DFT results

Task: estimate the r²SCAN+rVV10//rev-vdW-DF2 result for the reaction H2O* + O* → 2 OH* on Mo(110) precovered with 10.7 O per nm² (lateral cell area: 1.12 nm²) (remark: not checked against measurements; the layer rearranges into a lower form than its reference; the layer has a lower arrangement that the search missed).
Answer: Δ_rE for separately adsorbed species -0.53 eV

Q: What does RPBE//rev-vdW-DF2 give for the reaction SiCl* → Cl* + Si* on Ru(0001) (remark: not checked against measurements)?
A: The Δ_rE for separately adsorbed species is 0.06 eV.